{"compound": "AgAuNi2", "space_group": "Fm-3m, No. 225", "system": "on the lattice of Ni2AuSn", "method": "LDA (VWN)", "mean density of states in a window of roughly ±0.2 eV centred on EF [states/eV per atom]": 1.597, "average vF [10⁵ m/s]": 1.678, "degree of spin polarisation around EF [%]": -45.87, "largest local magnetic moment (spin contribution) [Bohr magnetons]": 0.215}
{"compound": "Hf3Mg2GeO10", "space_group": "Cm, No. 8", "method": "DFT (PBEsol)", "S-wave velocity of the polycrystalline material [km/s]": 3.114, "θD from the mean sound velocity [K]": 445.7}
{"compound": "InZnAgSeS2", "space_group": "P1, No. 1", "method": "r²SCANh", "V/N [Å3/atom]": 23.8}
{"compound": "V", "space_group": "Pm-3n, No. 223", "method": "r2SCAN meta-GGA", "a-axis length [Å]": 4.769, "ρ [g/cm3]": 6.238, "average nearest-neighbor distance [Å]": 2.455, "measured": "V (bcc, Im-3m): density = 6.1 g/cm³"}